Computed values

[vdW-DF-cx] InSc2N3 in P-3m1 (remark: doubtful: it includes the strain energy of another functional's geometry): energy relative to the C2/m order with 44% unlike pairs = -5.533 meV/atom
[PBEsol+U] GdGaAl2O6 in Cm: largest spin moment on one atom = 6.855 μB
[MACE-MPA-0 (machine-learned potential)] HfWCAl in R3m (remark: without LO-TO splitting): highest zone-center phonon = 499 cm⁻¹
[mBJ] NbTaLi2O6 in R3: calculated band gap = 4.99 eV
[DFT (LDA)] Au3Ag3Sn2 in Pmm2: density of states within about 0.2 eV of the Fermi level = 0.268 states/eV per atom
[DFT-PBEsol] Pt2Mo-type Ni2V, uniaxial [100] strain of +2% (remark: without LO-TO splitting): highest zone-center phonon = 274 cm⁻¹
[DFT-PBE] TiBr3, two-dimensional (2D) nanosheet, uniaxial Δa/a_0 = +1.5% at fixed transverse dimensions, with a the shortest lattice vector: work function = 4.85 eV
[PBE+D3(BJ)] Ga4TeSe3 in P3m1, +0.5% uniaxial strain along [0001]: hole mass (harmonic mean over directions) = 0.157 m_e
[MACE-MPA-0 (machine-learned potential)] TaNbSe5 in P2/m: lowest optical phonon at the zone centre (negative if imaginary) = 13.05 cm⁻¹
[r2SCAN+D3(BJ)] MgCdCl4 in C2/m: lowest optical phonon at the zone centre (negative if imaginary) = 73.84 cm⁻¹
[MACE-MPA-0+D3(BJ) (machine-learned potential)] wurtzite MgTe, under biaxial strain of +1.5% in the (0001) plane: lowest optical phonon at the zone centre (negative if imaginary) = 32.93 cm⁻¹
[DFT-PBEsol] SnHf2GeO8 in Immm, uniaxial [100] strain of +1.2%: longest distance from Hf to its first shell of neighbours = 2.082 Å, mean transverse strain = -0.393 %